DFT results

Within HSE06, Ge on Al's site next to a vacancy of N in wurtzite AlN (space group P63mc) (charge -1, spin 1/2, about Cs symmetry, nucleus: Al with 4 N at 1.86 to 1.90 Å, 5.27 Å from the atom with the most spin, mean of 2 alike) (remark: this charge is never the stable one; rough, as it's sensitive to the k-mesh; the isotropic part lacks core polarization) is found to have a ²⁷Al principal hyperfine constant Aii (smallest in magnitude) of 13.2 MHz, a principal ²⁷Al hyperfine coupling of second-largest magnitude of 13.3 MHz and a largest-magnitude principal value of the ²⁷Al hyperfine tensor of 17.9 MHz.